Simulation summary

Task: estimate the DFT-LDA result for a bilayer of WSSe (Se-W-S from the bottom) on WSSe (S-W-Se from the bottom) midway between AbA BcB and AbA CaC stacking (stacking read from the bottom up, capitals denote anions, electrostatically doped in a symmetric double-gate geometry, carrier temperature 300 K, ions clamped) (remark: not checked against measurements).
Answer: electronic free energy relative to AbA BcB stacking with 3×10¹³ electrons per cm² 15.77 meV per unit cell